Calculated properties

Task: estimate the transition-state theory on HSE06-D3(BJ)//r²SCAN+rVV10 result for the reaction O-Co(C5H5)* + H2O2 → O-Co(OOH)* + CpH (co-reactant's ligand exchange; following O-H* + CoCp2 → O-Co(C5H5)* + CpH; the grafted Co is bonded to one O and one OH of the surface) on α-cristobalite SiO2(101) with 4.9 single silanols per nm² (1.63 nm² cell) (remark: r2SCAN+rVV10 missed its lab check on barriers; a lower path may exist; a spin crossing wasn't calculated; the products lie above the transition state; the reference surface isn't in its lowest form; the reference surface relaxed to a lower form; the surface rearranged as it relaxed).
Answer: common logarithm of the barrier-crossing frequency per free site, in s⁻¹, from the gas at 1 Torr and 100 °C 0.4, common logarithm of the barrier-crossing frequency per free site, in s⁻¹, from the gas at 1 Torr and 200 °C 0.6, common logarithm of the barrier-crossing frequency per free site, in s⁻¹, from the gas at 1 Torr and 300 °C 0.7, common logarithm of the barrier-crossing frequency per free site, in s⁻¹, from the gas at 1 Torr and 400 °C 0.8, log10[k(100 °C)/s⁻¹], starting from the adsorbed state 7.3 and log10[k(200 °C)/s⁻¹], starting from the adsorbed state 8.6